Calculated properties

YMo16O44 (P1)
functional: r²SCAN+U
shear modulus: 27 GPa
E-modulus: 65 GPa

C3N3Cl3 (C2/c)
functional: r²SCAN+D4
shear modulus: 6 GPa
E-modulus: 15 GPa

Ta3Al2Si4 (Fddd)
functional: DFT-r2SCAN
shear modulus: 123 GPa
E-modulus: 301 GPa

monoclinic Ca₃Si₈P₁₄ (P2₁/c)
functional: DFT-r2SCAN
net magnetic moment μ: 0.0 μB per atom

tetragonal CaLa₂Se₄ (I4̄2d), (211) face
functional: DFT-r2SCAN
surface energy: 0.6 J/m²

trigonal Cd₃Te₂S (P3m1)
functional: r²SCAN+rVV10
bulk elastic modulus: 47 GPa

tetragonal CaSnN₂ (P4̄m2), no spin
functional: DFT-r2SCAN
mean atomic volume: 16 Å^3/atom

stannite CuZn₂InS₄ (I4̄2m)
functional: DFT-r2SCAN
bulk elastic modulus: 76 GPa

alpha-BeO, (101̄0) face
functional: DFT-r2SCAN
surface energy: 1.6 J/m²

tetragonal ZrPd₁₅In₄ (P4/mmm)
functional: DFT-HSE06
theoretical electronic band gap: 0.0 eV

monoclinic Mn₂V₃O₈ (C2/m)
functional: DFT-r2SCAN
remark: not an altermagnet
degree of spin polarisation of a current flowing in the best direction: 0.00 %
maximum altermagnetic spin splitting: 0.00 eV
average AM spin splitting: 0.000 eV

Zr2Si (I4/mcm), (110) surface
functional: DFT-r2SCAN
surface energy: 2.3 J/m²

orthorhombic Sc₃Ni₃Al (Cmcm)
functional: the RPA on a reaction (on r²SCAN's orbitals)
energy released by reactive uptake of H₂ in the random-phase approximation: 1.91 eV per molecule

L10 CuAu (P4/mmm), (110) face
functional: DFT-r2SCAN
electron work function: 4.9 eV

triclinic PdAg₄Au₇ (P1̄), (100) face
functional: DFT-r2SCAN
surface energy: 0.9 J/m²

monoclinic Li₂HgGeSe₂S₂ (C2)
functional: DFT-r2SCAN
formation energy per atom: -0.8 eV atom⁻¹

tetragonal CaTi₂Ir₂ (I4/mmm)
functional: DFT-r2SCAN
bulk elastic modulus: 137 GPa

tetragonal MnGa₃ (P4₂/mnm), (100) face
functional: DFT-r2SCAN
electron work function: 4.2 eV

LiSiBO4 (I-4)
functional: DFT-r2SCAN
formation energy per atom: -2.8 eV atom⁻¹

rhombohedral Ba₂AsCl (R3̄m)
functional: the RPA on formation and cohesion (on r²SCAN's orbitals)
RPA atomization energy per atom: 3.84 eV atom⁻¹
energy of formation from the elements within the RPA: -1.95 eV atom⁻¹

tetragonal Y₃Cu₂ (P4/mbm)
functional: DFT-r2SCAN
remark: the crystal is unstable
exothermicity of the H₂ uptake reaction: 2.74 eV per molecule

defect chalcopyrite ZnIn₂Se₄
functional: DFT-HSE06
theoretical min. direct gap: 1.94 eV
expt.: smallest direct gap 1.82 eV (thiogallate, 300 K, optical)

ilmenite-type MnSnO₃
functional: r²SCAN+U
formation energy per atom: -2.0 eV atom⁻¹

Tl2HgSnTe4 (I-42m), light: sun, lifetime: 1, gap: HSE06, bands: semilocal, shift: 0.17
functional: a photovoltaic cell's simulation (drift-diffusion from r²SCAN and HSE06, with an input set by hand)
remark: with an input set by hand
photovoltaic efficiency η in sunlight: 5.29 %
open-circuit photovoltage under sunlight: 0.26 V
short-circuit responsivity under the solar spectrum: 355 mA/W
FF (solar illumination): 58 %